DFT (r2SCAN) predicts that RhNiMg2Ge2 in Ibam has an absorption cross section per unit volume of a small sphere in water from 400 to 700 nm of 22 μm²/μm³ and an absorption cross section per unit volume of a small sphere in water from 700 to 1350 nm of 7.7 μm²/μm³.
DFT (r2SCAN) predicts that Fe5CaAs3 in P21/m has an absorption cross section per unit volume of a small sphere in water from 400 to 700 nm of 17 μm²/μm³ and an absorption cross section per unit volume of a small sphere in water from 700 to 1350 nm of 5.3 μm²/μm³.
r²SCAN+U predicts that FeCoSr2O6 in Cmmm has an absorption cross section per unit volume of a small sphere in water from 400 to 700 nm of 26 μm²/μm³ and an absorption cross section per unit volume of a small sphere in water from 700 to 1350 nm of 11 μm²/μm³.
DFT (r2SCAN) gives LaIrAuSn2 in P4/nmm an absorption cross section per unit volume of a small sphere in water from 400 to 700 nm of 20 μm²/μm³ and an absorption cross section per unit volume of a small sphere in water from 700 to 1350 nm of 6.8 μm²/μm³.